Calculated properties

| crystal | symmetry | method | remark | total magnetic moment per atom [μB per atom] |
|---|---|---|---|---|
| Zr7ReB16 | P6/mmm | r2SCAN | - | 0.00 |
| SbAsO4 | P21/m | HSE06 | - | 0.00 |
| Sr6Cd2As2Te5 | R-3m | r2SCAN+rVV10 | - | 0.00 |
| Zn30SiTe29 | No. 1 | r2SCAN | the magnetic order is undecided | 0.02 |
| MgCrN2 | No. 166 | r2SCAN | - | 0.50 |
| IrAs2 | P2/c | r2SCAN | - | 0.00 |
| Hf2TiN3 | No. 139 | r2SCAN | - | 0.00 |
| AgIn5Se8 | No. 216 | r2SCAN+rVV10 | - | 0.00 |
| Au2SiS3 | No. 21 | r2SCAN+rVV10 | - | 0.00 |
| Sn2Cl3F5 | C2/c | r2SCAN | - | 0.00 |
| LiNiSn | No. 59 | r2SCAN | - | 0.00 |
| W5Al8 | I4/m | r2SCAN | - | 0.00 |
| Mn9Cu2Al5 | No. 99 | r2SCAN | - | 0.37 |
| Ti7Ta5Pd16 | No. 99 | r2SCAN | - | 0.00 |
| ZrMnAl | No. 63 | r2SCAN | - | 0.00 |
| Sr2CaSn2O7 | No. 36 | r2SCAN+rVV10 | - | 0.00 |